{"formula": "a-SiO2 slab with 4.1 surface OH per nm²", "case": "reaction C4H11O2Si* + H* → C4H10 + H2O2Si* at a full inhibitor layer of butyltrihydroxysilane (bound by Si(nBu)(OH)3 + H* → SiC4H11O2* + H2O; 2.8 per nm²), simulation cell cross-section 1.45 nm²", "xc": "transition-state theory on HSE06-D3(BJ)//r2SCAN+rVV10", "remark": "r2SCAN+rVV10 missed its lab check on layers' densities and losses; a higher saddle may lie on the way; one patch of a glass that a learned potential made; the slab has a lower form; with estimated vibrations", "lg(k_forward/s⁻¹) at 250 °C": -11.5}
{"formula": "bare (111) face of copper", "case": "reaction C4H9S* → C4H9* + S* at a full inhibitor layer of butanethiol (bound by BuSH → C4H9S* + ½ H2; 6.1 per nm²), simulation cell cross-section 1.48 nm²", "xc": "transition-state theory on rev-vdW-DF2//r2SCAN+rVV10", "remark": "r2SCAN+rVV10 missed its lab check on layers' densities and losses", "lg(k_forward/s⁻¹) at 250 °C": -0.5}
{"formula": "hydroxylated monoclinic ZrO2(-111) facet bearing 4.5 bridging OH groups per square nanometer", "case": "reaction C4H9S* → C4H8 + S* + H* at a full inhibitor layer of butanethiol (bound by BuSH + OH* → C4H9S* + H2O; 3.0 per nm²), simulation cell cross-section 1.33 nm²", "xc": "transition-state theory on rev-vdW-DF2//r2SCAN+rVV10", "remark": "r2SCAN+rVV10 missed its lab check on layers' densities and losses; with estimated vibrations", "lg(k_forward/s⁻¹) at 250 °C": -7.5}
{"formula": "bare (0001) face of ruthenium", "case": "reaction C2H3O2* → C2H3O* + O* at a full inhibitor layer of acetic acid (bound by AcOH → C2H3O2* + ½ H2; 7.6 per nm²), simulation cell cross-section 1.57 nm²", "xc": "transition-state theory on optB88-vdW//r2SCAN+rVV10", "remark": "r2SCAN+rVV10 missed its lab check on layers' densities and losses; other bonds change too", "lg(k_forward/s⁻¹) at 250 °C": -13.0}
{"formula": "amorphous Ta2O5 with 4.7 OH per nm²", "case": "reaction C5H13O2Si* + H* → C3H8 + C2H6O2Si* at a full inhibitor layer of trimethoxy(propyl)silane (bound by Si(nPr)(OMe)3 + H* → SiC5H13O2* + CH4O; 1.6 per nm²), 1.27 nm² cell", "xc": "transition-state theory on ωB97M-V//r2SCAN+rVV10", "remark": "r2SCAN+rVV10 missed its lab check on layers' densities and losses; one patch of a glass that a learned potential made; the slab has a lower form; with estimated vibrations", "lg(k_forward/s⁻¹) at 250 °C": -5.7}